Simulation summary

a mean-field microkinetic model on r2SCAN+rVV10//rev-vdW-DF2 (worse than guessing on published processes) run on thermal ALD, film: IrAl, starting surface: IrAl(110), mixed Al/Ir termination, pulse sequence: Ir(CH2CHCH2)(CO)3, Al(C2H5)3, doses: 10 Pa for 2 s then 100 Pa for 10 s, with 5 s purges (remark: this model missed its lab check; growth from the precursor alone may be false; the model has no sink for the precursor's carbon, so any that stays limits growth; the cycles deposit an excess of the co-reactant's metal, with solid C favoured; the co-reactant alone keeps depositing its own metal) finished: net GPC (Al, 400 °C) = 5.3 atoms/nm², net GPC (Ir, 400 °C) = 0.12 atoms/nm²